In2GaAlSb4 (space group P-4m2, No. 115), neutral Ga-on-Sb antisite defect (next to 2 Ga and 2 In), 32 atoms per supercell, pure elements as reference by WC (remark: doubtful: it includes the strain energy of another functional's geometry) => defect formation enthalpy ΔHf 1.08 eV
CsZrBr3 (space group P63/mmc, No. 194) by DFT-PBEsol => E_form -1.58 eV atom⁻¹
ordered GaAs0.25P0.75 (space group P-43m, No. 215) by DFT (LDA) => B0 86 GPa
Li2TaSbO6 (11-20) surface (space group R-3, No. 148), film thickness 10.3 Å by HSE06@PBE => calculated VBM–CBM gap 4.07 eV
CsNiCl3 (cesium nickel chloride) (space group P63/mmc, No. 194) by LAK => calculated HOMO-LUMO gap 2.575 eV
Y3Sc5N8 (space group Cmm2, No. 35) by DFT (LDA) => B0 205 GPa
Ga4Al4P3As5 (space group Pm, No. 6), neutral Al-on-As antisite defect (site 1 of 5), 32 atoms per supercell by DFT-PBE => calculated HOMO-LUMO gap 0.000 eV
Pb2Bi2Te5 (010) surface (space group Cm, No. 8), film thickness 6.3 Å by HSE06@PBE => electron affinity (EA) 3.46 eV
MgCd2HgSe4 (010) surface (space group Cm, No. 8), film thickness 6.4 Å by HSE06@PBE => ionization potential (IP) 6.20 eV
Hf2ZrTiO8 (space group Pmm2, No. 25), neutral O monovacancy (site 8 of 8), 24 atoms per supercell, pure elements as reference by DFT-PBE => defect formation enthalpy ΔHf 6.36 eV
ordered Mg0.75Zn0.25Se (11-20) surface (space group R-3m, No. 166), film thickness 5.7 Å by PBE+D3(BJ) => workfunction 4.29 eV
ordered Ta0.75Nb0.25P (space group C2, No. 5) by DFT-PBEsol => alloy formation enthalpy from the I41md parent compounds NbP and TaP -1.292 meV/atom
alpha-arsenic, sheet, 2-layer by r2SCAN+rVV10 => ionization potential (IP) 4.34 eV
Ga6SbBi5 (space group Pmm2, No. 25), neutral Ga monovacancy (site 4 of 4), 24 atoms per supercell by DFT-r2SCAN => average DOS within approximately ±0.4 eV of the Fermi level 0.339 states/eV per atom
Ru3Ga (space group P63/mmc, No. 194) by DFT-PBE => E_form 0.06 eV atom⁻¹
In8TeSSe6 (space group Cm), Zn substituting for In (site 4 of 8), 12.5% Zn by r2SCAN+D3(BJ) => a 33.58 Å, unit-cell edge length b 4.048 Å, lattice parameter c 6.994 Å, average distance from the dopant site to its 4 nearest neighbors 2.497 Å, per-atom volume change ΔV/V0 -3.142 %
Na3Bi (space group Fm-3m), Te substituting for Bi, 1 in 8 by DFT-PBE => calculated HOMO-LUMO gap 0.000 eV
Cu2SO4 (space group Fddd), sheet, 2 layers by vdW-DF2 => cleavage energy 0.63 J/m²
Pd7PtGe4Si4 (space group Pm, No. 6) by PET-OMat-S (machine-learned potential) => B0 135 GPa
YScAl2N4 (space group P1) by DFT-PBEsol (remark: doubtful) => me* 0.37 m_0
Ge2InSbTe5 (space group P3m1, No. 156), neutral O interstitial, 36 atoms per supercell by rVV10 => average DOS within approximately ±0.4 eV of the Fermi level 0.347 states/eV per atom
B2PN (space group P-4m2, No. 115) by DFT-r2SCAN => a 2.903 Å, lattice parameter c 4.137 Å
Ta3Al5 (space group Pmmm), Sn substituting for Al (site 1 of 4), 20% Sn by DFT-PBE => a 3.880 Å, unit-cell edge length b 4.203 Å, lattice parameter c 8.441 Å, average distance from the dopant site to its 12 nearest neighbors 2.961 Å, per-atom volume change ΔV/V0 4.979 %
Ga2AlP3 (space group P3m1, No. 156), neutral Al monovacancy (site 1 of 2), 36 atoms per supercell by PBE+D4 (remark: doubtful: the moment doesn't fit the electron count, so bands are partly filled on this k-mesh) => total magnetization of the cell 1.375 μ_B, largest local spin magnetic moment μ_spin 0.342 μ_B
HfSiC2 (space group R3m), (11-20) surface, 8.2 Å film by HSE06@PBE => calculated smallest direct gap 1.597 eV
SnSeS (110) surface (space group Imma, No. 74), film thickness 8.1 Å by DFT-PBE => electron affinity (EA) 5.16 eV
Fe3InC (space group Pm-3m, No. 221) by DFT-PBEsol => C44 90.84 GPa, largest local spin magnetic moment μ_spin 1.063 μ_B, VRH Poisson's ratio 0.293, polycrystalline longitudinal elastic wave velocity vl 6.526 km/s, vt (polycrystal) 3.533 km/s, θD from elastic constants 527.0 K
Ge2Hf3SiN8 (space group Pm, No. 6) by PET-MAD-S 1.6+D3(BJ) (machine-learned potential) => volume 13.9 Å³/atom
PtNiAl2 (space group Pmn21), (100) surface, 4.1 Å film by DFT-PBE => surface energy per unit area 1.64 J/m²
MgSc4CdAl2 (space group R-3m, No. 166), Li dopant on a Mg site, substituted fraction x = 1/4 by optB88-vdW (remark: doubtful: it includes the strain energy of another functional's geometry) => energy of substitution 0.07 eV
γ-TiCu (001) surface (space group P4/nmm, No. 129), film thickness 5.8 Å by DFT-PBEsol => surface energy per unit area 2.89 J/m²
zinc blende aluminum antimonide, As dopant on a Sb site, substituted fraction x = 1/16 by PET-OMAD-S (machine-learned potential) => energy of substitution -0.49 eV